formula & case & theory & remark & segregation energy at the most stable site, relative to a substitutional site in bulk Cu (negative = favorable segregation) [eV] \\
\hline
Zr segregant at the Σ11 (113)[1-10] STGB in fcc Cu & one impurity atom per 0.85 nm² & RPBE & the same calculation in r2SCAN missed its lab check & -0.36 \\